DFT results

At the PET-OMat-S (machine-learned potential) level, orthorhombic VWO5 (space group Amm2) shows a lowest optical phonon at the zone centre (negative if imaginary) of -438.2 cm⁻¹.
At the MACE-MPA-0 (machine-learned potential) level, a sheet of HfSeTe shows a lowest optical phonon at the zone centre (negative if imaginary) of 98.93 cm⁻¹.
According to PBEsol, NaBiF2Br2 (space group P4mm) has a lowest optical phonon at the zone centre (negative if imaginary) of 38.92 cm⁻¹.
At the PBE level, Sc2InN3 (space group P-3m1) shows a lowest optical phonon at the zone centre (negative if imaginary) of 112.2 cm⁻¹, a mean electronic relative permittivity of 9.538, a long-wavelength refractive index (mean over directions) of 3.088 and a birefringence (extraordinary less ordinary index) of -0.049.
At the PBE level, δ-WN (under uniaxial strain of -0.75% in the [11-20] direction) shows a lowest optical phonon at the zone centre (negative if imaginary) of 453.8 cm⁻¹.
According to SevenNet-0 (machine-learned potential), Ga2Al2SnO8 (space group C2/m) has a lowest optical phonon at the zone centre (negative if imaginary) of 103.6 cm⁻¹.
At the MACE-MPA-0 (machine-learned potential) level, W2MoO9 (space group P-3m1) shows a lowest optical phonon at the zone centre (negative if imaginary) of -146.0 cm⁻¹.
According to PBE, trigonal LiCrAsI (space group P3m1) has a lowest optical phonon at the zone centre (negative if imaginary) of 80.93 cm⁻¹.
According to r2SCAN, a two-dimensional (2D) nanosheet of HfSiTe (biaxially strained in plane by +1%) has a lowest optical phonon at the zone centre (negative if imaginary) of 58.76 cm⁻¹.
At the MACE-MPA-0+D3(BJ) (machine-learned potential) level, orthorhombic Ca2ScNbO6 (space group Pmm2) shows a lowest optical phonon at the zone centre (negative if imaginary) of 54.92 cm⁻¹.
According to PET-OMat-S (machine-learned potential), orthorhombic PbMgSSe (space group Pmm2) has a lowest optical phonon at the zone centre (negative if imaginary) of 65.60 cm⁻¹.
At the PBEsol level, orthorhombic TaW (space group Cmmm) (under uniaxial strain of -1.5% in the [100] direction) shows a lowest optical phonon at the zone centre (negative if imaginary) of 139.1 cm⁻¹.